Calculated properties

[ωB97M-V/SMD//B3LYP-D4] H3O⁺-mediated Si–O bond hydrolysis in Si(OH)F2–OSiH3 (SiO2 cluster model) in aqueous solution, 1 M etchant, no further explicit water, associative path (remark: this method missed its lab check; with so few waters the barrier may be far off): gas-phase electronic contribution to the activation free energy at 25 °C = -85.1 kJ mol⁻¹, continuum solvation term of the activation Gibbs energy ΔG‡ at 25 °C = 136.4 kJ mol⁻¹, zero-point correction to the Gibbs free energy barrier at 25 °C = 5.1 kJ mol⁻¹, thermal enthalpy component of the free energy barrier at 25 °C = -2.7 kJ mol⁻¹, entropic component of the activation free energy (−TΔS, 25 °C) = 40.9 kJ mol⁻¹
[ωB97M-V//r2SCAN+rVV10] amorphous Al2O3 with 7.2 OH per nm², etch step *Al + *OH + HF(g) → *Al-F + H2O(g) (HF turning OH into H2O), 1.11 nm² cell (remark: not checked against measurements; one patch of a glass that a learned potential made; the surface is metastable, as it has a lower form): lowest reaction energy found among the sites, separated reactants to separated products = -0.70 eV
[PBEsol on HSE06 geometries] 4H-SiC [P63mc], vanadium (V, which isn't a vacancy) on Si's site next to a vacancy of C, 4H polytype, charge +2, spin 1/2, on the hexagonal site of C and the quasi-cubic site of Si, about Cs symmetry, nucleus: C with 4 Si at 1.86 to 1.97 Å, 2.85 Å from the atom with the most spin: isotropic ¹³C hyperfine coupling constant = 15.8 MHz, dipolar part of the ¹³C hyperfine interaction, (A∥ − A_iso)/2 = 3.43 MHz, atomic spin population (Voronoi partitioning) = 0.031 electrons
[optB86b-vdW] a bilayer of SnSSe (S-Sn-Se from the bottom) on GaSe in AbbA CbA stacking, sites lettered from the bottom, anions in capitals, strained to a common lattice (remark: not checked against measurements): valence band maximum with respect to the top-surface vacuum level = -5.689 eV, CBM energy referenced to the top-surface vacuum level = -5.261 eV